First-principles data

1. LiCaAu2P2 [P-3m1]: r²SCAN G 21 GPa, Young's modulus 56 GPa
2. aragonite-type neodymium orthoborate: PBE G 52 GPa, Young's modulus 134 GPa
3. Li2ZrP2 [P-3m1, #164]: r²SCAN G 53.8 GPa, Young's modulus 128 GPa
4. BaRh2Sn2 [I4/mmm], no spin: r²SCAN G 34 GPa, Young's modulus 88 GPa
5. La3HgN [Imma, #74], no spin: r²SCAN G 29 GPa, Young's modulus 76 GPa
6. Tl2Cd3Se4 [Pnma, #62]: r2SCAN+rVV10 G 13.1 GPa, Young's modulus 34.6 GPa
7. germanium arsenide [C2/m, #12]: r²SCAN G 18 GPa, Young's modulus 44 GPa
8. EuLuSb [I4/mmm, #139]: r²SCAN G 27.7 GPa, Young's modulus 70 GPa
9. AgPbCl3 [R3c, #161]: r2SCAN+rVV10 G 4 GPa, Young's modulus 12 GPa
10. Sc6MgZnN2 [Fm-3m, #225]: r²SCAN G 78.7 GPa, Young's modulus 189 GPa
11. CrNiSi [Pnma, #62]: r²SCAN G 84 GPa, Young's modulus 213 GPa
12. Ti5SiTe2 [I4/mcm]: r²SCAN G 63 GPa, Young's modulus 163 GPa
13. W2RuRhB2 [Amm2]: r²SCAN G 150 GPa, Young's modulus 388 GPa
14. Al2SiO2N2 [P2_1/m, #11]: PBE G 76 GPa, Young's modulus 196 GPa
15. ordered Hg0.5Cd0.5S [R3m, #160]: r2SCAN+rVV10 G 15 GPa, Young's modulus 40 GPa
16. VCrBeB2 [P4_2/mnm, #136], no spin: r²SCAN G 98.6 GPa, Young's modulus 262 GPa